DFT results

| crystal | symmetry | system | method | result | lab value |
|---|---|---|---|---|---|
| Au1 Cu4 Ti1 | No. 216 | - | r2SCAN | volume 13 Å³/atom | - |
| kesterite Ag2ZnGeSe4 | - | - | HSE06 | calculated least direct gap 1.28 eV | - |
| Cu1 Ga1 In2 Tl1 | No. 129 | spin polarization neglected | r2SCAN | energy of formation 0.0 eV/atom | - |
| Ca3 Ga5 Zn6 | No. 71 | - | a learned potential, at 300 K with vibrations, on a structure that the potential relaxed and DFT didn't | volume at 300 K with vibrations by a learned potential 19.15 Å³ per atom | - |
| As2 Ge1 K2 | No. 72 | - | HSE06 | calculated band gap 1.6 eV | - |
| La3 Sb5 Ti1 | No. 193 | - | r2SCAN+rVV10 | energy of formation -1.2 eV/atom | - |
| NaSnAsTe | Pca21 | - | r2SCAN | density 4.39 g/cm³; cohesive energy 2.85 eV/atom | - |
| Ca5 Pd2 | No. 15 | - | r2SCAN | volume 30 Å³/atom | - |
| Ag1 Tb2 Zn1 | No. 123 | - | r2SCAN | energy of formation -0.4 eV/atom | - |
| Ag2 Ga2 Hg1 Te5 | No. 8 | - | HSE06+D3 | volume 30 Å³/atom | - |
| YTe | Pm-3m | - | PBEsol | calculated band gap 0.0 eV | YTe (Fm-3m): band gap 0 eV (a metal, no gap) |
| Se5 Y6 | No. 12 | wavelength: 633, thickness: 10 | PBEsol | mean absorption of a small sphere in water from 700 to 1350 nm 5.8 μm² per μm³; mean ε2 of the transitions between bands from 800 to 2500 nm 39.7 | - |